First-principles data

According to r2SCAN meta-GGA, tetragonal intermetallic YPt₆Zn (P4/mmm) has an interband contribution to ε_2 at 0.5 eV of 38, an interband contribution to ε_2 at 0.75 eV of 41, an interband contribution to ε_2 at 1 eV of 40, an interband contribution to ε_2 at 1.25 eV of 37, an interband contribution to ε_2 at 1.5 eV of 31 and an interband contribution to ε_2 at 2 eV of 21. At the r2SCAN meta-GGA level, Ag2ZnAl3 (P63/mmc) shows a formation enthalpy of 0.01 eV per atom. According to r²SCAN+U shifted to the HSE06 gap, orthorhombic calcium molybdenum oxide (Ca₂MoO₄) (Pbca) has a static refractive index n(0) of 2.13, an ε_∞ of 4.54, an index of refraction at 589 nm of 2.22, an optical anisotropy Δn in the long-wavelength limit of 0.052, a 589 nm birefringence of 0.078 and a direct-transition absorption onset at α = 1 × 10⁴ cm⁻¹ of 1.99 eV. At the r²SCAN+rVV10 level, trigonal rubidium lithium zirconium bromide (RbLiZrBr₆) (P3̄1c) shows an E(VB) − E(VB−1) of 0.00 eV.